First-principles data

[PBEsol] InN, -1.6% (0001) biaxial strain: bulk modulus = 148 GPa [observed: unstrained InN (wurtzite, P63mc): bulk modulus = 140 GPa (300 K, adiabatic, derived from measured elastic constants)]
[PET-OMAD-S (machine-learned potential)] L12 Pt3Sn (space group Pm-3m), at 3 GPa: bulk modulus = 215 GPa
[PBEsol] rock-salt AgBr (space group Fm-3m), P = 6 GPa: bulk modulus = 83 GPa [observed: AgBr (rock salt, Fm-3m) at ambient pressure: bulk modulus = 40.5 GPa (single crystal, 300 K, adiabatic, from single-crystal elastic constants, ultrasonic pulse)]
[SevenNet-0 (machine-learned potential)] Nb3ZrN4 (space group P-6m2): bulk modulus = 305 GPa